Calculated properties

Q: What does DFT (r2SCAN) give for S migration by the interstitial mechanism in IrSi [Pnma] (on the way S takes a site of Si and pushes that atom out) (remark: not checked against measurements)?
A: The migration energy Em within the (100) plane excluding ZPE is 1.89 eV and the Em in the (100) plane (incl. ZPE) is 1.86 eV.